DFT results

substrate-free HfO2 film with a thickness of 4 cation layers, cut parallel to the (001) plane of the polar Pca21 crystal, polar axis c, with 2 H2O taken up on each face per 26 Å² cell by PBEsol on r2SCAN+rVV10 geometries (remark: not checked against measurements) -> E(parent bulk) − E(monoclinic P21/c bulk) 60.0 meV per cation
free-standing (101) slab of tetragonal (P42/nmc) Hf0.5Zr0.5O2 with 5 cation layers, indexed on a 3.6 × 3.6 × 5.2 Å cell, Hf and Zr in alternate planes, with 1 NH3 taken up on each face per 45 Å² cell by one-shot HSE06 on r2SCAN+rVV10 orbitals and geometries (remark: not checked against measurements) -> E(parent bulk) − E(monoclinic P21/c bulk) 125.9 meV per cation
substrate-free ZrO2 film with a thickness of 8 cation layers, cut parallel to the (111) plane of the polar Pca21 crystal, polar axis c, bare by r2SCAN+rVV10 (remark: not checked against measurements) -> E(parent bulk) − E(monoclinic P21/c bulk) 34.8 meV per cation, vacuum level (VL) offset of the +P face with respect to the −P face -2.56 eV